Calculated properties

DFT (PBEsol) gives HfPdCu4 (F-43m) a lowest optical phonon at the zone centre (negative if imaginary) of 109.5 cm⁻¹.